DFT results

Within r²SCAN+rVV10 with HSE06 band edges, SrTiO3(110) (Pm-3m) covered by Bi2SiO5(110) (Cmc21) (remark: this method missed its lab check) is found to have a VBM of the film relative to the substrate of 0.05 eV and a CBM of the film relative to the substrate of 0.37 eV.
The 197Au Mössbauer spectrum of Au2PdLa8 [C2/m] was studied in r²SCAN, where its quadrupolar splitting for Au equals 2.46 mm/s, its electric field gradient (EFG) V_zz at gold nuclei equals 22.6 ×10²¹ V/m² and its (V_xx − V_yy)/V_zz at the Au site equals 0.39.